DFT results

At the HSE06 hybrid DFT level, ZrNbGaC in P6̄m2, hexagonal (ordering with P6̄m2 symmetry, 0% of pairs unlike) (remark: doubtful: it includes the strain energy of another functional's geometry) shows a total energy with respect to the P6̄m2 configuration with 33% unlike-atom pairs of 23.13 meV atom⁻¹. According to EAM (force field), NiPtAu₂Ag₄ in Pm, monoclinic (biaxial ε∥ = +1.5%, (001) plane) has a volume per atom of 16.2 Å3/atom.